First-principles data

LuFe$_2$P$_2$ (001) surface (space group I4/mmm), non-spin-polarized by r2SCAN meta-GGA => WF 2.9 eV